{"formula": "In2ZnIr", "sg": "P63/mmc", "xc": "HSE", "V/N [Å^3/atom]": 18}
{"formula": "Hf2N2S", "sg": "I4/mmm", "xc": "GGA-PBEsol", "V/N [Å^3/atom]": 20}
{"formula": "LN-type zinc metastannate", "case": "+0.75% [0001] uniaxial strain", "xc": "rigid-ion Morse (force field)", "V/N [Å^3/atom]": 11}
{"formula": "ordered ZnSi0.5Ge0.5Se3", "sg": "R3", "xc": "optPBE-vdW", "V/N [Å^3/atom]": 24}
{"formula": "GaAl2In3P6", "sg": "C2/m", "xc": "HSE", "V/N [Å^3/atom]": 18}
{"formula": "PbAg3Ba", "sg": "I4mm", "xc": "GGA-PBEsol", "V/N [Å^3/atom]": 26}
{"formula": "K2NaLiTe2", "sg": "P-4m2", "xc": "optB88-vdW", "V/N [Å^3/atom]": 32}
{"formula": "Bi3Cu4Ag4Sb", "sg": "P-43m", "xc": "HSE", "V/N [Å^3/atom]": 21}
{"formula": "Ba3SrN4I2", "sg": "P1", "xc": "GGA-PBEsol", "V/N [Å^3/atom]": 25}
{"formula": "CdHe2TiF6", "sg": "Fm-3m", "xc": "SevenNet-l3i5 (machine-learned potential)", "V/N [Å^3/atom]": 14}
{"formula": "PbAgCuSrSSe3", "sg": "P1", "xc": "r²SCAN", "V/N [Å^3/atom]": 26}
{"formula": "Ba5Sb2OSe", "sg": "P4/mmm", "xc": "GGA-PBEsol", "V/N [Å^3/atom]": 36}
{"formula": "GaAlO2", "sg": "R-3m", "xc": "AM05", "V/N [Å^3/atom]": 10}
{"formula": "Zn2MgSe3", "sg": "I-4m2", "xc": "optPBE-vdW", "V/N [Å^3/atom]": 25}
{"formula": "Si5C3Ge2", "sg": "I-4m2", "case": "+1.6% (001) biaxial strain", "xc": "GGA-PBEsol", "V/N [Å^3/atom]": 14}
{"formula": "Zr2SnS2Se4", "sg": "C2", "xc": "optB88-vdW", "V/N [Å^3/atom]": 26}
{"formula": "Pd4V3", "sg": "P6/mmm", "xc": "r²SCAN", "V/N [Å^3/atom]": 14}
{"formula": "methane", "sg": "I-43m", "case": "under 1 GPa pressure", "xc": "r2SCAN+D3(BJ)", "remark": "doubtful: two programs disagree under rVV10", "V/N [Å^3/atom]": 8}
{"formula": "Mg2Rh3In", "sg": "Cmmm", "xc": "optB88-vdW", "V/N [Å^3/atom]": 16}
{"formula": "Sc4Au6CuAg", "sg": "I4mm", "xc": "r²SCAN", "V/N [Å^3/atom]": 18}
{"formula": "L12 Ru3Nb", "sg": "Pm-3m", "xc": "SCAN", "V/N [Å^3/atom]": 14}
{"formula": "ZnK4Sb2", "sg": "R-3m", "xc": "PET-MAD-S 1.6 (machine-learned potential)", "V/N [Å^3/atom]": 43}
{"formula": "barium yttrium oxide", "sg": "Fd-3m", "xc": "GAM", "V/N [Å^3/atom]": 18}
{"formula": "Zn5HgCdS7", "sg": "R3m", "xc": "HSE", "V/N [Å^3/atom]": 22}